Simulation summary

At the r2SCAN+rVV10 level, K4Ba3Bi7O21 (potassium barium bismuth oxide) (R3) shows a ΔE_f of -1.68 eV/atom. At the r2SCAN+rVV10 level, HfSn2S4 (hafnium tin sulfide) (Pbam) shows a ΔE_f of -1.05 eV/atom. At the DFT (r2SCAN) level, Mg6HfN2 (magnesium hafnium nitride) (P-3m1) shows a ΔE_f of -0.67 eV/atom. At the r2SCAN+U level, LiPdCrO4 (P2/m) shows a ΔE_f of -1.61 eV/atom. At the DFT (r2SCAN) level, Hg2Zn (I4/mmm) shows a ΔE_f of 0.11 eV/atom. At the r2SCAN+rVV10 level, RbGaSnTe4 (rubidium gallium tin telluride) (P4/nbm) shows a ΔE_f of -0.56 eV/atom. At the r2SCAN0 level, Al2Cs4O6 (C2/m) shows a ΔE_f of -2.17 eV/atom. At the DFT (r2SCAN) level, Ca2OSiY (Pnma) shows a ΔE_f of -1.52 eV/atom.